Calculated properties

Calculations on a V_N–2H complex near the Al2O3/GaN(0001) interface (distance from interface 1 1.5 Å, within GaN, (0001) Ga-face in contact with Al2O3) with HISS (remark: one site in one model; not checked against measurements) yield a binding energy against dissociation into 2 free H atoms (positive = bound), with charge 0 conserved of 4.30 eV, a binding energy against dissociation into 2 free H atoms (positive = bound), with charge -1 conserved of 4.31 eV, a binding energy against dissociation into 2 free H atoms (positive = bound), with charge -2 conserved of 4.65 eV and an Eb(2 H), free-atom reference, positive if bound, EF at EC(GaN) of 4.31 eV.
With r²SCAN, we obtain for fluorine trapped by the carbon vacancy in titanium carbide (space group Fm-3m) (F adjacent to 6 Ti) a q_Bader(F) of -0.87 e and a F Bader volume of 10.0 Å³.
Calculations on gaseous InEt3 (name: triethylindium) with binary-encounter-Bethe (BEB) theory on G0W0 levels//ωB97X-D3(BJ) (remark: this method missed its lab check) yield a peak total electron-impact ionisation cross-section of 23.7 Å².
Calculations on the reaction Hf(CH3O)(MeCp)2(CH3)* → Hf(CH3O)(MeCp)2* + CH3* on Si-terminated HfSi(210) (axes b < c < a) with optB88-vdW//rev-vdW-DF2 (remark: this method puts whole depositions too far uphill) yield a ΔrE for separately adsorbed species of -0.16 eV.
Calculations on a F–C defect pair (F(C)–C(Si)) in 4H-silicon carbide (4H polytype, charge 0, spin 1/2, on the hexagonal site of Si and the quasi-cubic site of C, about Cs symmetry, nucleus: F with 1 Si at 1.62 Å, part of the defect, 2.4 Å from the atom with the most spin) with DD-PBE0 on HSE06 geometries yield an isotropic ¹⁹F hyperfine coupling constant of 49.2 MHz, an anisotropic hf coupling A_aniso of ¹⁹F (A∥ = A_iso + 2A_aniso) of 13.5 MHz and a net spin within the atom's Voronoi cell of 0.014 electrons.
With PBE0-D3(BJ) on r2SCAN+rVV10 geometries, we obtain for the reaction Si-O + H2S → Si-SH + H-O of one molecule with one Si-O bond in organosilica glass (SiCOH) with Si:CH3 = 3:1 (model composition Si30C10O55H30) (one site chosen for a low-lying TS, d(Si–O) = 1.62 Å, ∠Si–O–Si = 122°, 4 O on the attacked Si, 2 Si on the leaving O) (remark: the glass is a bond-switching model) a calculated gamma-point energy gap of the simulation cell before exposure to the molecule of 8.08 eV, a calculated cell bandgap at the Γ point with the molecule adjacent, prior to reaction of 6.43 eV, a calculated HOMO–LUMO gap of the transition-state cell at Γ of 7.49 eV and a calculated Γ-point electronic gap of the cell in the reaction's final state of 6.76 eV.
Calculations on an O atom (bonded to 2 Ga and 1 Zn; 2.83 Å from the defect) at an O vacancy (charge 0; the missing O was bonded to 3 Ga; nearest metals Ga at 1.2 Å, Ga at 1.7 Å, Ga at 3.0 Å, Zn at 3.1 Å and Ga at 3.5 Å) in amorphous mixed oxide of indium, gallium and zinc in the atomic proportions 1:4:1 with r²SCAN (remark: such values missed their lab check; a learned potential made the glass) yield a ¹⁷O NMR quadrupolar coupling parameter C_Q of 4.23 MHz and an asymmetry parameter η of the electric field gradient tensor of 0.46.
With r2SCAN on HSE06 geometries, we obtain for a F–N defect pair (F(i)–N(O)) in monoclinic zirconia (charge -1, spin 1/2, on the O site with 3 Zr at a mean 2.09 Å, about C1 symmetry, nucleus: O with 3 Zr at 2.05 to 2.11 Å, 2.45 Å from the atom with the most spin) (remark: this charge is never the stable one) a net spin within the atom's Voronoi cell of 0.074 electrons.